First-principles data

- clean Si(001)-2×1, band of the antisymmetric deformation of CH3 bonded to Si (2 modes per cell) at the reacting site after the step SiH3CH3(g) → SiH2CH3* + H* (at the two atoms of one dimer (bare Si and bare Ge)), 2.4 nm² cell: r2SCAN+rVV10 (remark: not checked against measurements; this method's intensities are noisy on Si and Ge, and weak ones by twofold or more; the product may have lower forms) surface-normal component of the infrared intensity per cell 4.7 km/mol